{"compound": "an O vacancy near the interface of amorphous HfO2 on amorphous SiO2 (model 2)", "system": "2.6 Å into the amorphous HfO2 from interface 1, total charge 0, reaction: the O vacancy + H2 → 2 H on its cations", "method": "r²SCAN + harmonic transition-state theory", "remark": "one path at one site in one model; the products have a lower arrangement; only H's modes are counted; no tunnelling; not checked against measurements", "kinetic isotope effect on the reverse rate constant, kH/kD, at 125 °C": 1.0, "kinetic isotope effect on the reverse rate constant, kH/kD, at 400 °C": 1.0}
{"compound": "Si dangling bond bonded back to two Si atoms and one O atom near the interface between SiO2 and Si(001), model 3", "system": "0.7 Å into the Si from interface 2, total charge 0, reaction: Si-H + H′2 → Si-H′ + HH′", "method": "r²SCAN + harmonic transition-state theory", "remark": "one path at one site in one model; the products have a lower arrangement; only H's modes are counted; no tunnelling; the same calculation in HSE06 missed its lab check", "kinetic isotope effect on the reverse rate constant, kH/kD, at 125 °C": 2.4, "kinetic isotope effect on the reverse rate constant, kH/kD, at 400 °C": 2.1}
{"compound": "vacant O site near the boundary between Al2SiO5 and GaN(0001)", "system": "0.8 Å into the amorphous Al2SiO5 from interface 1, the Ga face, (0001), of GaN against Al2SiO5, total charge 0, reaction: the O vacancy + H2 → 2 H on its cations", "method": "r²SCAN + harmonic transition-state theory", "remark": "one path at one site in one model; only H's modes are counted, with one too many at the saddle; no tunnelling; not checked against measurements", "kinetic isotope effect on the reverse rate constant, kH/kD, at 125 °C": 1.5, "kinetic isotope effect on the reverse rate constant, kH/kD, at 400 °C": 1.2}
{"compound": "AsGaIn≡As• centre near the interface of Al2O3 on As-terminated In0.5Ga0.5As(001)", "system": "1.4 Å into the In0.5Ga0.5As from interface 2, the lower As-terminated (001) face of In0.5Ga0.5As against Al2O3, total charge 0, reaction: As-H → H in one of that atom's back bonds", "method": "r²SCAN + harmonic transition-state theory", "remark": "one path at one site in one model; the bonds that change differ from those named; only H's modes are counted; no tunnelling; not checked against measurements", "kinetic isotope effect on the reverse rate constant, kH/kD, at 125 °C": 2.2, "kinetic isotope effect on the reverse rate constant, kH/kD, at 400 °C": 1.7}